Simulation summary

When Mg5Pt2Ga5 in C2/m is calculated with r2SCAN, the N(E_F) is 0.27 per eV per atom.
When hexagonal ZnZr5Si3 in P63/mcm is calculated with r2SCAN, the shortest Zr–Zn distance is 2.70 Å, the shortest Zr–Si distance is 2.79 Å and the nearest-neighbour spacing d(Zr–Zr) is 2.83 Å.
When monoclinic VMn2Na2Se6 in C2/m is calculated with r2SCAN, the average volume per atom is 22.5 Å^3/atom.
We ran HSE06 on orthorhombic Ca3O6S in Cmc21 and found that its computed electronic band gap is 4.38 eV.